Computed values

Cu1 Y1 in #63, (010)-oriented surface
functional: DFT-r2SCAN
work function: 3.03 eV

Cs2 Ir5 O10 in #38
functional: DFT-r2SCAN
remark: the magnetic order is undecided
largest atomic moment: 0.29 μB
magnetisation: 0.12 T
size of the spin polarisation at Fermi level: 65 %
lead of parallel spins over the best other order: 0.0 meV per magnetic atom